Calculated properties

monoclinic HgZn<sub>2</sub>S<sub>3</sub> (C2, No. 5) / r²SCAN / density 5.969 g/cm³ / mean distance to the nearest neighbour 2.363 Å / lattice constant a 6.877 Å / lattice constant b 3.775 Å / lattice constant c 9.197 Å / β of the conventional cell 94.90 °
hexagonal TiNiCuAl (P-6m2, No. 187) / r²SCAN / density 6.084 g/cm³ / mean distance to the nearest neighbour 2.442 Å / lattice constant a 4.055 Å / lattice constant c 7.554 Å / mean distance from the Ti site to its first shell of neighbours 2.709 Å
monoclinic Cu<sub>5</sub>Bi (C2/m, No. 12) / GGA-PBEsol / density 10.38 g/cm³ / mean distance to the nearest neighbour 2.531 Å / lattice constant a 4.498 Å / lattice constant b 8.804 Å / lattice constant c 4.353 Å / β of the conventional cell 102.1 °
trigonal Ti<sub>3</sub>CuAl<sub>2</sub> (P3m1, No. 156) / r²SCAN / density 4.540 g/cm³ / mean distance to the nearest neighbour 2.733 Å / lattice constant a 2.894 Å / lattice constant c 13.17 Å / mean distance from the Ti site to its 12 nearest neighbours 2.827 Å
zinc blende Si<sub>0.5</sub>Ge<sub>0.5</sub>, under uniaxial strain of +1% in the [110] direction / r²SCAN / density 3.902 g/cm³ / mean distance to the nearest neighbour 2.401 Å / shortest distance from Si to its first shell of neighbours 2.401 Å / longest distance from Si to its first shell of neighbours 2.410 Å / mean transverse strain -0.186 %
orthorhombic ordered Mg<sub>0.75</sub>Cd<sub>0.25</sub>O (Imm2, No. 44) / r²SCAN / density 4.252 g/cm³ / mean distance to the nearest neighbour 2.044 Å / lattice constant a 3.562 Å / lattice constant b 8.711 Å / lattice constant c 6.276 Å / mean distance from the Cd site to its 5 nearest neighbours 2.214 Å
V3CN2 (Immm) / r²SCAN / density 6.112 g/cm³ / mean distance to the nearest neighbour 2.025 Å / lattice constant a 2.908 Å / lattice constant b 4.093 Å / lattice constant c 8.803 Å / mean distance from the V site to its 6 nearest neighbours 2.060 Å
cubic Ar (Pm-3n, No. 223) / HSE06+D3 / density 1.466 g/cm³; vs measured: Ar (solid, Fm-3m): density = 1656 kg/m³, or 1.656 g/cm³ (solid just below freezing point)